- Ru4RhPt (space group P-6m2): MS2 density of states within about 0.2 eV of the Fermi level 1.061 states/eV per atom
- TiRh4Zn2Ge (space group P4/mmm): MS-PBEl density of states within about 0.2 eV of the Fermi level 0.287 states/eV per atom
- In2Al2N3As (space group Pm), -2% biaxial strain in the (001) plane: r²SCAN+SOC density of states within about 0.2 eV of the Fermi level 0.112 states/eV per atom, energy relative to the unstrained cell 9.092 meV/atom, mean in-plane stress, positive in tension -4.859 GPa
- WO2 (space group Fm-3m), +0.5% biaxial strain in the (001) plane: GGA-PBEsol density of states within about 0.2 eV of the Fermi level 1.393 states/eV per atom, mean Fermi velocity 2.083 10⁵ m/s, Drude plasma energy (mean over directions) 4.572 eV, Drude plasma energy (in the basal plane) 4.504 eV, Drude plasma energy (along c) 4.704 eV, resistivity times mean free path, ρλ (mean over directions) 5.737 10⁻¹⁶ Ω m²
- Pd3Al (space group P63/mmc), on the lattice of Ag3Al: MS0 density of states within about 0.2 eV of the Fermi level 0.926 states/eV per atom
- Ti6N (space group P-31m), +1% biaxial strain in the (0001) plane: r²SCAN density of states within about 0.2 eV of the Fermi level 0.744 states/eV per atom, energy relative to the unstrained cell 2.826 meV/atom, mean in-plane stress, positive in tension 2.803 GPa
- Ti2TaNi (space group P4/mmm): r²SCAN density of states within about 0.2 eV of the Fermi level 0.807 states/eV per atom, mean Fermi velocity 2.685 10⁵ m/s
- V2GaC (space group P63/mmc), +2.4% uniaxial strain along [11-20]: r²SCAN+SOC density of states within about 0.2 eV of the Fermi level 0.569 states/eV per atom, energy relative to the unstrained cell 5.978 meV/atom, uniaxial stress, positive in tension 6.740 GPa
- AgTe2S (space group Cm): vdW-DF3-opt2 density of states within about 0.2 eV of the Fermi level 0.432 states/eV per atom, mean Fermi velocity 4.672 10⁵ m/s
- CaScTiPt2 (space group I-4m2): SCAN+rVV10 density of states within about 0.2 eV of the Fermi level 0.790 states/eV per atom
- HfZr3Cu2 (space group P4mm): vdW-DF3-opt1 density of states within about 0.2 eV of the Fermi level 0.600 states/eV per atom
- CaLaRu2Sn2 (space group P4mm), +1.5% biaxial strain in the (001) plane: mBEEF density of states within about 0.2 eV of the Fermi level 0.553 states/eV per atom, energy relative to the unstrained cell 5.149 meV/atom, mean in-plane stress, positive in tension 2.511 GPa
- HfNbSiN (space group R3m): LDA density of states within about 0.2 eV of the Fermi level 0.418 states/eV per atom, mean Fermi velocity 4.477 10⁵ m/s
- SrAg5 (space group F-43m), at 1.5 GPa: LDA density of states within about 0.2 eV of the Fermi level 0.503 states/eV per atom
- TiWMoIr (space group F-43m): GGA-PBEsol density of states within about 0.2 eV of the Fermi level 0.741 states/eV per atom, mean Fermi velocity 3.653 10⁵ m/s, shear modulus (Hill average) 122.0 GPa, Young's modulus (Hill average) 319.2 GPa, elastic constant C11 440.4 GPa, elastic constant C12 196.0 GPa
- Pd4AuIn (space group C2/m): HSE density of states within about 0.2 eV of the Fermi level 0.293 states/eV per atom